Computed values

LiAuP2 in C2/m
functional: DFT (PBEsol)
calculated HOMO-LUMO energy gap ΔEHL: 0.031 eV

cubic perovskite rubidium nickel trifluoride, Fe dopant on a Ni site, 1 in 6
functional: SOGGA11-X
calculated HOMO-LUMO energy gap ΔEHL: 4.973 eV
cell spin magnetic moment: 2 μ_B
highest spin magnetic moment among all atomic sites: 3.727 μ_B

Ag2ZnSnS4 in I-42m, Pd substituting for Sn, 1 in 4
functional: B3PW91
calculated HOMO-LUMO energy gap ΔEHL: 0.000 eV

Ga5AlPSb5 in P1, neutral P antisite on the Ga site (site 4 of 5), 24-atom cell
functional: r2SCAN+SOC
calculated HOMO-LUMO energy gap ΔEHL: 0.000 eV

TlSe-type InGaTe2 in I4/mcm, Mg substituting for Ga, 1 in 8
functional: DFT (PBEsol)
calculated HOMO-LUMO energy gap ΔEHL: 0.000 eV

MgZnSiO4 in Pmc21, Cu dopant on a Mg site, 1 in 4
functional: DD-r2SCANH
calculated HOMO-LUMO energy gap ΔEHL: 5.807 eV
cell spin magnetic moment: 1 μ_B
highest spin magnetic moment among all atomic sites: 0.809 μ_B

silver monoiodide in P63mc, neutral I vacancy defect (site 2 of 2), 32-atom cell
functional: HSE06+D3(BJ)
calculated HOMO-LUMO energy gap ΔEHL: 0.000 eV

Rb2Mn3Se4 in Ibam, neutral interstitial Mn, 36-atom cell
functional: optB88-vdW
remark: not the ground state
calculated HOMO-LUMO energy gap ΔEHL: 0.000 eV

ZnIn2VO6 in P1
functional: HISS
calculated HOMO-LUMO energy gap ΔEHL: 4.061 eV
highest spin magnetic moment among all atomic sites: 0.828 μ_B

bismuth oxytelluride in I4/mmm, Be dopant on a Bi site, 1 in 10
functional: PBEsol+D3(BJ)
calculated HOMO-LUMO energy gap ΔEHL: 0.000 eV

ZrSn3S7Se in P3m1, neutral Sn vacancy defect (site 2 of 3), 36-atom cell
functional: HSE06+D3(BJ)
calculated HOMO-LUMO energy gap ΔEHL: 0.548 eV

CdHgSeTe in P3m1, neutral Hg antisite on the Te site (next to 3 Cd and 1 Hg), 32-atom cell
functional: r2SCAN meta-GGA
calculated HOMO-LUMO energy gap ΔEHL: 0.164 eV

CrPO5 in Cc, W dopant on a Cr site, 1 in 4
functional: r2SCAN+rVV10
calculated HOMO-LUMO energy gap ΔEHL: 0.521 eV

NaTbS2 in R-3m
functional: HSE06 hybrid DFT
calculated HOMO-LUMO energy gap ΔEHL: 3.000 eV
highest spin magnetic moment among all atomic sites: 5.899 μ_B

ordered PbS0.625Se0.375 in P-1
functional: DFT (PBEsol)
calculated HOMO-LUMO energy gap ΔEHL: 0.173 eV

LiNbIrAl in F-43m, neutral Li vacancy defect, 32-atom cell
functional: DFT (PBEsol)
calculated HOMO-LUMO energy gap ΔEHL: 0.000 eV

wolframite indium orthoniobate, Pb dopant on an In site, 1 in 4
functional: HSE06 hybrid DFT
calculated HOMO-LUMO energy gap ΔEHL: 0.000 eV

Al7PAs6 in Cm, Ge substituting for As (site 6 of 6), 1 in 18
functional: r2SCAN meta-GGA
calculated HOMO-LUMO energy gap ΔEHL: 0.000 eV

Cd5ZnS2Te4 in P3m1
functional: PBEsol+U
calculated HOMO-LUMO energy gap ΔEHL: 0.100 eV

Hg4ZnSe2Te3 in Cm, neutral Te vacancy defect (site 3 of 3), 30-atom cell
functional: r2SCAN+D4
calculated HOMO-LUMO energy gap ΔEHL: 0.020 eV

RbKSn2Bi2 in P3m1, neutral Sn vacancy defect (site 1 of 2), 24-atom cell
functional: HSE06 hybrid DFT
calculated HOMO-LUMO energy gap ΔEHL: 0.000 eV

ordered AlAs0.4Sb0.6 in R3m, neutral Al vacancy defect (site 5 of 5), 40-atom cell
functional: DFT (PBEsol)
calculated HOMO-LUMO energy gap ΔEHL: 0.000 eV

Sr2TlInI6 in R3, neutral Sr vacancy (site 1 of 2), 30-atom cell
functional: DFT (PBEsol)
calculated HOMO-LUMO energy gap ΔEHL: 1.005 eV

enargite-type copper selenophosphate, Te dopant on a P site, 1 in 4
functional: DFT (PBEsol)
calculated HOMO-LUMO energy gap ΔEHL: 0.000 eV